Within r2SCAN on HSE06 geometries, the (Mo_In + Ga_In) complex in cubic In2O3 (charge +1, spin 1, on the In site with 6 O at a mean 2.18 Å and the In site with 6 O at a mean 2.19 Å, about C1 symmetry, nucleus: In with 6 O at 2.16 to 2.27 Å, 3.38 Å from the atom with the most spin) (remark: the isotropic part lacks core polarization) is found to have an isotropic ¹¹⁵In hyperfine coupling a of 155 MHz and an axial ¹¹⁵In hyperfine coupling b (A∥ = a + 2b) of 1.66 MHz.